Simulation summary

Q: What does HSE06 give for Cs2ZnSi [Cmcm] (-3% biaxial strain parallel to (001))?
A: The calculated energy band gap is 1.08 eV.